Computed values

quartz (SiO₂) in P3₂21, Mg–C defect pair (MgSi–CSi), lowest-energy configuration for each charge state / DD-r²SCAN (remark: depends on the cell's size; not checked against measurements) / Ω_rel at q = 0: -4.0 Å³ / formation energy sensitivity to equibiaxial tensile strain in the (001) plane for the defect with charge 0, ∂E_form/∂ε: -94 meV/% / dE_f/dε for uniaxial stress ∥ [100] (ε > 0 in tension, q = 0, min. over orientations): -48 meV/% / strain sensitivity of the defect formation energy under [100] uniaxial tensile stress, signed maximum over orientations (q = 0): -25 meV/%
hydroxylated (0001) surface of α-Al₂O₃ with a bridging OH density of 15.3 nm⁻², reaction O-H* + Sb(OEt)3 → O-Sb(OEt)2* + EtOH (first ligand exchange), 1.37 nm² surface cell / transition-state theory on rev-vdW-DF2//r²SCAN+rVV10 (remark: r2SCAN+rVV10 missed its lab check on barriers; this method's largest rise lies between other states) / common logarithm of the rate constant in s⁻¹ for the adsorbed reactant to cross the barrier at 100 °C: 5.8 / common logarithm of the rate constant in s⁻¹ for the adsorbed reactant to cross the barrier at 200 °C: 7.2 / common logarithm of the rate constant in s⁻¹ for the adsorbed reactant to cross the barrier at 300 °C: 8.1 / common logarithm of the rate constant in s⁻¹ for the adsorbed reactant to cross the barrier at 400 °C: 8.7
bare β-Si3N4(0001), Cl atom (bonded to Ta; Cl-Ta 2.30 Å) of intact adsorbed TaCl5, coverage 0.67 per nm² / PBEsol ΔSCF on r²SCAN+rVV10 geometries (remark: not checked against measurements; the surface is metastable, as it has a lower form; partly dissociated, with a bond stretched by over 18%; less sure, as electrons probably drifted into a level that the hole pulls down) / Cl 2p3/2 core-level shift vs. the mean of the 5 Cl atoms bonded to Ta in gas-phase TaCl₅: -0.90 eV
elementary step IrH(CO)₄* → IrH(CO)₃* + CO* over Ir(111) in the presence of 5.8 preadsorbed NH species per nm², surface cell area 1.03 nm² / RPBE//rev-vdW-DF2 (remark: the layer rearranges into a higher form than its reference, and a lower one may exist; an adsorbed state may be short-lived; an earlier saddle may be higher; the top lies below the separated reactants or products) / energy barrier for the surface reaction from the adsorbed initial state: -0.07 eV
Si-substituted wurtzite Al₀.₇₅Sc₀.₂₅N (cation-site fraction 6.25%) with compensating cation vacancies (cation-site fraction 2.08%), (0001) layer under equibiaxial strain of -3%, one Al₃₂Sc₁₂Si₃N₄₈ special quasi-random cell, domain-wall-free polarity inversion through the h-BN-like layered structure / HSE06 on r²SCAN+rVV10 geometries (remark: not checked against measurements) / energy barrier for polarization reversal: 490.2 meV per formula unit
SiHCl₃ adsorbed on Ni-terminated δ-Ni₂Si(100) (axes b < a < c) precovered with 5.7 CO per nm², surface cell area 1.05 nm² / rev-vdW-DF2 (remark: this method missed its lab check on clean surfaces; the layer rearranges into a higher form than its reference, and a lower one may exist; it may split as it lands) / adsorption energy E_ads (negative = bound): -0.60 eV
monoclinic HfO2 in P21/c, Si on Hf's site next to Ti on Hf's site, charge 0 / r2SCAN / Bader charge of one O atom 3.0 Å from the defect center: -1.50 e / Bader charge of one O atom 3.2 Å from the defect center: -1.29 e / Bader charge of one O atom 3.5 Å from the defect center: -1.29 e / Bader charge of one O atom 3.6 Å from the defect center: -1.46 e / Bader charge of one O atom 3.7 Å from the defect center: -1.20 e / Bader charge of one O atom 4.1 Å from the defect center: -1.32 e
gaseous Te(NH2)(OtBu), name: amido(tert-butoxo)tellurium / ωB97X-D3(BJ) / Hirshfeld charge q(Te): 0.26 e / Hirshfeld charge of the amido ligand: -0.08 e / total Hirshfeld charge of the OC(CH₃)₃ fragment: -0.18 e
anatase (TiO₂), vacancy–S defect pair (VO–SO), in the lowest-energy configuration along its migration path / PBEsol (remark: a rival form or path lies close; not checked against measurements) / charge-state +2 relaxation volume, Fermi level pinned to the valence band edge: 12.0 Å³ / defect relaxation volume in charge state +2 at EF = E_CBM: 9.6 Å³
overall reaction WF₆(g) + (3/2) N₂H₄(g) = W(s) + (3/2) N₂(g) + 6 HF(g) / optB88-vdW//rev-vdW-DF2 (remark: this method missed its lab check, putting depositions too far uphill) / electronic energy of reaction: 2.73 eV / free energy of reaction, ΔGr, at 200 °C and a partial pressure of 1 bar for each gas: -0.98 eV / free energy of reaction, ΔGr, at 300 °C and a partial pressure of 1 bar for each gas: -1.68 eV / free energy of reaction, ΔGr, at 400 °C and a partial pressure of 1 bar for each gas: -2.38 eV
gas-phase ligand exchange BBr3 + Al(N(CH3)2)3 → BBr2N(CH3)2 + Al(N(CH3)2)2Br / r²SCAN-D4//ωB97X-D3(BJ) (remark: not checked against measurements) / reaction enthalpy ΔHr (298 K): -157.5 kJ/mol
interstitial hydrogen in amorphous indium gallium oxide (In:Ga = 1:1), S6 (180-atom structural model) / HSE06 (relaxed in HSE06) + transition-state theory with r²SCAN prefactors (remark: a learned potential made the glass; the activation energy is too high, to judge by measurements) / log10 of the pre-exponential factor of the diffusion coefficient in cm²/s, q = +1, from 100 to 400 °C: -1.4